Compound & Symmetry & Case & Theory & Remark & Result & observed \\
\hline
4H-tin disulfide & - & Ag incorporated on the Sn sublattice, 1-in-8 replacement & MACE-MPA-0+D3(BJ) (machine-learned potential) & - & substitution energy E$_{sub}$ 3.1 eV & - \\
Rb$_{2}$AgCoCl$_{6}$ & Fm$\bar{3}$m & Sn incorporated on the Co sublattice, 1-in-4 replacement & r2SCAN+rVV10 & - & computed width of the largest electronic gap close to E$_{F}$ 0.757 eV; computed energy gap between occupied and unoccupied states 0.000 eV & - \\
Mg6Bi2N & Fm-3m & (111) surface, 5.2 Å film & GGA-PBEsol & - & specific surface energy 0.7 J/m² & - \\
W2Mo3S9Se & - & neutral Se-on-S antisite (site 1 of 9) in a sheet, 30-atom cell & HISS & doubtful & EA 3.9 eV & - \\
Co$_{4}$B$_{6}$O$_{13}$ & I$\bar{4}$3m & Bi incorporated on the Co sublattice, 1-in-8 replacement & HSE & not the ground state; doubtful: it includes the strain energy of another functional's geometry & substitution energy E$_{sub}$ 4.2 eV & - \\
A-type Y2O3 & P-3m1 & H substituting for O (6-fold site), 11.1% H & r2SCAN+rVV10 & - & computed width of the largest electronic gap close to E$_{F}$ 4.045 eV; computed energy gap between occupied and unoccupied states 0.000 eV & undoped Y2O3 (Ia-3): band gap = 5.6 eV (approximate value) \\
LaYRh4Si4 & Cmmm & Ga substituting for Si (site 1 of 2), 1 in 12 & r2SCAN+SOC & - & DOS within ~0.4 eV of E$_{F}$ 0.448 states/eV per atom & - \\
SrSbS2I & P21/m & - & r²SCAN & - & hole effective mass (harmonic mean over directions) 0.762 m₀ & - \\
W$_{3}$MoSSe$_{7}$ & Pm & Bi incorporated on the Se sublattice (site 6 of 7), 1-in-14 replacement & MS1 & doubtful: it includes the strain energy of another functional's geometry & substitution energy E$_{sub}$ 2.2 eV & - \\
Sc3NiAl3Si2 & P-62m & (10-10) surface, 22.7 Å film & HSE & doubtful: it includes the strain energy of another functional's geometry & specific surface energy 1.4 J/m² & - \\
V$_{6}$AlGe & Pm$\bar{3}$ & Ga incorporated on the Ge sublattice, 1-in-4 replacement & BEEF-vdW & - & DOS within ~0.4 eV of E$_{F}$ 1.414 states/eV per atom; spin polarization P close to the Fermi level -5.55 %; total spin magnetic moment of the cell 5.284 μB; largest atomic spin magnetic moment 0.186 μB & - \\
ordered K$_{1.5}$Na$_{1.5}$Bi & P3m1 & - & HSEsol & - & computed direct band gap 0.315 eV; hole effective mass (harmonic mean over directions) 0.406 m₀ & - \\
GaAl3B2P6 & C2 & neutral Cu interstitial, 36-atom cell, from the pure elements & LDA & doubtful: it includes the strain energy of another functional's geometry & E$_{form}$ 1.7 eV & - \\
Ra2LuSbO6 & Fm-3m & neutral O interstitial, 30-atom cell & GGA-PBEsol & - & largest displacement of a host atom 0.294 angstrom & - \\
In$_{5}$AlAs$_{4}$Sb$_{2}$ & P3m1 & neutral In vacancy (site 2 of 5), 36-atom supercell, referenced to the pure elements & GGA-PBEsol & doubtful & E$_{form}$ 3.1 eV & - \\
La$_{4}$Ag$_{3}$AuSi$_{4}$ & Imm2 & - & r²SCAN & - & Debye temperature (elastic) 294.9 K & - \\
β1-Cu$_{3}$Al & - & Sb incorporated on the Al sublattice, 1-in-8 replacement & r²SCAN & - & a-axis lattice constant 5.828 angstrom; ⟨d$_{NN}$⟩ (dopant site, 8-fold coordination) 2.602 angstrom; volume change per atom 2.394 % & - \\
HfTi$_{5}$In$_{6}$ & Immm & neutral In vacancy (next to 2 Hf, 4 In and 6 Ti), supercell of 36 atoms & r²SCAN & - & DOS within ~0.4 eV of E$_{F}$ 0.801 states/eV per atom & - \\
Zr4AgZn & P4/mmm & (110) surface, 6.9 Å film & GGA-PBEsol & - & specific surface energy 1.8 J/m² & - \\
Ge$_{5}$Si$_{7}$ & P$\bar{4}$m2 & neutral Ge-on-Si antisite defect (site 2 of 4), Ge-rich environment, 48 atoms per supercell & GGA-PBEsol & - & E$_{form}$ 0.0 eV & - \\
Y8As4PSe3 & R-3m & neutral As vacancy (site 2 of 2), 32-atom cell, from the pure elements & r2SCAN+SOC & doubtful: it includes the strain energy of another functional's geometry & E$_{form}$ 4.4 eV & - \\
V$_{4}$NiGaC$_{2}$ & P$\bar{6}$m2 & Sn incorporated on the Ga sublattice, 1-in-4 replacement & TM & doubtful: it includes the strain energy of another functional's geometry & substitution energy E$_{sub}$ 0.6 eV & - \\
Sc$_{3}$BC$_{3}$ & - & thin film exposing the (110) face, ≈12-Å-thick layer with the outermost Sc substituted by Hf, indices in the ordered crystal's lattice basis & HSEsol+SOC & - & DOS within ~0.2 eV of E$_{F}$ 0.217 states/eV per atom & - \\
PdAu & C2/m & neutral Au-on-Pd antisite, 36-atom cell & r²SCAN & doubtful: the average over energy may be far from the value at the Fermi level itself, and can even change the other way & DOS within ~0.4 eV of E$_{F}$ 0.756 states/eV per atom & - \\
In$_{2}$GaBAs$_{4}$ & Pmm2 & S incorporated on the As sublattice (next to 2 B), 1-in-16 replacement & r2SCAN+D4 & - & substitution energy E$_{sub}$ -0.8 eV & - \\
NbRuCoAg & Pmmm & - & r²SCAN & - & bulk modulus B 192 GPa & - \\
sodium hexachlorozirconate (Na$_{2}$ZrCl$_{6}$) & R$\bar{3}$ & 2D sheet, 4 monolayers & rVV10 & - & ionization potential (IP) 8.1 eV & - \\
ordered In$_{0.5}$Al$_{0.5}$As & P3m1 & Mg incorporated on the Al sublattice, 1-in-9 replacement & HSE & - & substitution energy E$_{sub}$ 0.7 eV & - \\
FeCo$_{2}$Ga & Fm$\bar{3}$m & Sn incorporated on the Co sublattice, 1-in-16 replacement & r²SCAN & - & DOS within ~0.4 eV of E$_{F}$ 0.328 states/eV per atom; spin polarization P close to the Fermi level -4.27 %; total spin magnetic moment of the cell 43.82 μB; largest atomic spin magnetic moment 3.070 μB & - \\
La$_{2}$Y$_{3}$(0001) surface & R$\bar{3}$m & 14.5 Å thick film & HSE & - & vacuum work function 3.4 eV & - \\
LaLuCu$_{2}$O$_{6}$ & R32 & - & SevenNet-0 (machine-learned potential) & - & enthalpy of formation -2.0 eV/atom & - \\
Li2ZnGeS4 & Fmm2 & - & r2SCANh & - & computed electronic band gap 3.3 eV & Li2ZnGeS4 (α, orthorhombic): band gap = 4.07 eV \\